a single Ag adatom at an A step (with a square microfacet) of Ni(111) | transition-state theory on r2SCAN+rVV10 with RPBE's prefactor (remark: this method missed its lab check on barriers; only a scale, as the barrier is under 3 kT) | on-terrace surface-diffusion hopping rate per path at 25 °C: 1.1e+11 s⁻¹ | on-terrace surface-diffusion hopping rate per path at 100 °C: 1.7e+11 s⁻¹ | on-terrace surface-diffusion hopping rate per path at 250 °C: 2.9e+11 s⁻¹ | on-terrace surface-diffusion hopping rate per path at 400 °C: 3.8e+11 s⁻¹
single aluminum adatom at an A-type step, with its square microfacet, on Ag(111) | transition-state theory on r2SCAN+rVV10 (remark: this method missed its lab check on barriers; the adatom is metastable, as it's lower once it enters or rearranges the surface; only a scale, as the barrier is under 3 kT) | on-terrace surface-diffusion hopping rate per path at 25 °C: 2.8e+11 s⁻¹ | on-terrace surface-diffusion hopping rate per path at 100 °C: 4.4e+11 s⁻¹ | on-terrace surface-diffusion hopping rate per path at 250 °C: 7.4e+11 s⁻¹ | on-terrace surface-diffusion hopping rate per path at 400 °C: 9.9e+11 s⁻¹
single nickel adatom at an A-type step, with its square microfacet, on Rh(111) | transition-state theory on RPBE with PBEsol's prefactor (remark: the same calculation in r2SCAN+rVV10 missed its lab check on barriers; only a scale, as the barrier is under 3 kT) | on-terrace surface-diffusion hopping rate per path at 400 °C: 2.1e+11 s⁻¹
lone Pd adatom at a step of Au(100) whose edge runs along a close-packed row | transition-state theory on r2SCAN+rVV10 (remark: this method missed its lab check on barriers) | on-terrace surface-diffusion hopping rate per path at 25 °C: 0.00098 s⁻¹ | on-terrace surface-diffusion hopping rate per path at 100 °C: 1.3 s⁻¹ | on-terrace surface-diffusion hopping rate per path at 250 °C: 4500 s⁻¹ | on-terrace surface-diffusion hopping rate per path at 400 °C: 420000 s⁻¹
adsorbed In monomer at a type-B step (triangular microfacet) on Ir(111) | transition-state theory on r2SCAN+rVV10 (remark: this method missed its lab check on barriers; the program warned about an electronic state; only a scale, as the barrier is under 3 kT) | on-terrace surface-diffusion hopping rate per path at 100 °C: 9.5e+10 s⁻¹ | on-terrace surface-diffusion hopping rate per path at 250 °C: 2e+11 s⁻¹ | on-terrace surface-diffusion hopping rate per path at 400 °C: 3e+11 s⁻¹
single antimony adatom at an A-type step, with its square microfacet, on Ru(0001) | transition-state theory on PBEsol (remark: the same calculation in r2SCAN+rVV10 missed its lab check on barriers) | on-terrace surface-diffusion hopping rate per path at 25 °C: 8.8e+08 s⁻¹ | on-terrace surface-diffusion hopping rate per path at 100 °C: 4.1e+09 s⁻¹ | on-terrace surface-diffusion hopping rate per path at 250 °C: 2.4e+10 s⁻¹ | on-terrace surface-diffusion hopping rate per path at 400 °C: 6.3e+10 s⁻¹
adsorbed Cu monomer at a type-B step (triangular microfacet) on Pd(111) | transition-state theory on r2SCAN+rVV10 with PBEsol's prefactor (remark: this method missed its lab check on barriers; the slab's magnetism may be an artefact) | on-terrace surface-diffusion hopping rate per path at 25 °C: 2.4e+10 s⁻¹ | on-terrace surface-diffusion hopping rate per path at 100 °C: 5.9e+10 s⁻¹
lone Ni adatom at a step of W(110) whose edge runs along a close-packed row | transition-state theory on RPBE with r2SCAN+rVV10's prefactor (remark: the same calculation in r2SCAN+rVV10 missed its lab check on barriers) | on-terrace surface-diffusion hopping rate per path at 25 °C: 22000 s⁻¹ | on-terrace surface-diffusion hopping rate per path at 100 °C: 810000 s⁻¹ | on-terrace surface-diffusion hopping rate per path at 250 °C: 5.1e+07 s⁻¹ | on-terrace surface-diffusion hopping rate per path at 400 °C: 5.1e+08 s⁻¹
single hafnium adatom at an A-type step, with its square microfacet, on Re(0001) | transition-state theory on r2SCAN+rVV10 (remark: this method missed its lab check on barriers) | on-terrace surface-diffusion hopping rate per path at 25 °C: 8.8e+09 s⁻¹ | on-terrace surface-diffusion hopping rate per path at 100 °C: 2.5e+10 s⁻¹
a single Mn adatom at an A step (with a square microfacet) of Zn(0001) | transition-state theory on PBEsol with r2SCAN+rVV10's prefactor (remark: the same calculation in r2SCAN+rVV10 missed its lab check on barriers; the adatom is metastable, as it's lower once it enters or rearranges the surface; the prefactor is assumed, and may be tenfold off; only a scale, as the barrier is under 3 kT) | on-terrace surface-diffusion hopping rate per path at 400 °C: 1.6e+11 s⁻¹
single platinum adatom at an A-type step, with its square microfacet, on Cu(111) | transition-state theory on RPBE with r2SCAN+rVV10's prefactor (remark: the same calculation in r2SCAN+rVV10 missed its lab check on barriers; the adatom is metastable, as it's lower once it enters or rearranges the surface; only a scale, as the barrier is under 3 kT) | on-terrace surface-diffusion hopping rate per path at 25 °C: 6.9e+10 s⁻¹ | on-terrace surface-diffusion hopping rate per path at 100 °C: 1.2e+11 s⁻¹ | on-terrace surface-diffusion hopping rate per path at 250 °C: 2.5e+11 s⁻¹ | on-terrace surface-diffusion hopping rate per path at 400 °C: 3.6e+11 s⁻¹
a single Sn adatom at a close-packed step of Ta(110) | transition-state theory on r2SCAN+rVV10 with PBEsol's prefactor (remark: this method missed its lab check on barriers; the program warned about an electronic state; the slab's magnetism may be an artefact) | on-terrace surface-diffusion hopping rate per path at 25 °C: 9.9e+07 s⁻¹ | on-terrace surface-diffusion hopping rate per path at 100 °C: 6.7e+08 s⁻¹ | on-terrace surface-diffusion hopping rate per path at 250 °C: 6e+09 s⁻¹ | on-terrace surface-diffusion hopping rate per path at 400 °C: 2e+10 s⁻¹